First-principles data

Task: estimate the r2SCAN+D3(BJ) result for Pt₂TiS₅Se (Cm) (uniaxial strain ∥ [100]: +0.75%).
Answer: strain energy 0.035 meV/atom and uniaxial normal stress (compression negative) 0.191 GPa

Q: What does PET-OMat-S (machine-learned potential) give for Nb₃TaAs₂P₂ (C2) (+3% biaxial strain parallel to (001))?
A: The strain energy is 33.96 meV/atom and the direction-averaged in-plane stress σip (positive for tension) is 10.00 GPa.

Q: What does PET-MAD-S 1.6+D3(BJ) (machine-learned potential) give for CdI2-type silicon disulfide (+4.5% shear, axes [0001] and [1-100])?
A: The strain energy is 0.886 meV/atom and the tangential stress is 0.236 GPa.

Q: What does PET-MAD-S 1.6+D3(BJ) (machine-learned potential) give for InSH (Pm) (+2% [001] uniaxial strain, lateral dimensions fixed) (remark: doubtful)?
A: The strain energy is 1.538 meV/atom and the uniaxial normal stress (compression negative) is 1.161 GPa.

Task: estimate the DFT (PBEsol) result for MgNi₇ (Fm-3m) (+1% biaxial strain parallel to (001)).
Answer: strain energy 1.376 meV/atom and direction-averaged in-plane stress σip (positive for tension) 2.009 GPa

Q: What does r2SCAN+D3(BJ)-ATM+SOC give for BaF₂ (barium fluoride) (P4/nmm) (uniaxial strain ∥ [110]: -1.5%)?
A: The strain energy is 0.618 meV/atom and the uniaxial normal stress (compression negative) is -0.752 GPa.

Task: estimate the MACE-MPA-0 (machine-learned potential) result for La2Ni2In (P4/mbm) (+2.4% biaxial strain in the (100) plane).
Answer: strain energy 4.306 meV/atom and direction-averaged in-plane stress σip (positive for tension) 1.548 GPa

Task: estimate the MACE-MPA-0 (machine-learned potential) result for GaAlZn₂Ag₂Se₆ (P1) (-4.5% [010] uniaxial strain, lateral dimensions fixed).
Answer: strain energy 13.97 meV/atom and uniaxial normal stress (compression negative) -4.071 GPa

Q: What does MACE-MPA-0 (machine-learned potential) give for W (Im-3m) (-1% uniaxial strain along [110])?
A: The strain energy is 1.988 meV/atom and the uniaxial normal stress (compression negative) is -3.991 GPa.

Q: What does rev-vdW-DF2 give for Ga4Al4Te3SeS4 (P3m1) (-1.5% uniaxial strain along [11-20])?
A: The strain energy is 1.473 meV/atom and the uniaxial normal stress (compression negative) is -1.203 GPa.

Task: estimate the MACE-MPA-0 (machine-learned potential) result for Na6CrFeSi2C2O14 (Pm) (+2.25% shear strain between [010] and [100]) (remark: not the ground state).
Answer: strain energy 0.589 meV/atom and tangential stress 0.693 GPa

Q: What does DFT (PBEsol) give for Pb₂Sn₄STe₅ (P3m1) (uniaxial strain ∥ [11-20]: -1.5%)?
A: The strain energy is 1.045 meV/atom and the uniaxial normal stress (compression negative) is -0.749 GPa.